First-principles data

compound & case & functional & remark & result \\
\hline
Si in place of Hf at the 180° domain wall on (100) in polar orthorhombic (Pca21) HfO2 & with the tetragonal pattern kept and the polar layers in register, charge 0, defect at (0, 0, 0) of the non-polar parent's cell, one defect per 51 Å² of wall & r²SCAN+rVV10 & not checked against measurements; the fixed cell favours places midway through a step; the wall is held partway through a step, so it depends on the defects' spacing & defect–domain-wall binding energy (positive = attractive) 0.727 eV \\
SiH2 on the (10-15) surface of ruthenium & - & optB88-vdW//rev-vdW-DF2 & the same calculation in rev-vdW-DF2 missed its lab check; some starts fell apart, so it may be short-lived & formation energy referenced to gas-phase SiH4 and H2 -1.99 eV \\